Computed values

[PBEsol] half-Heusler TiNiGe (F-43m), at 12 GPa (remark: doubtful): hole mass (harmonic mean over directions) = 0.880 m_e
[PBE] CsAu (Pm-3m), -3.6% uniaxial strain along [001], other dimensions held: hole mass (harmonic mean over directions) = 0.131 m_e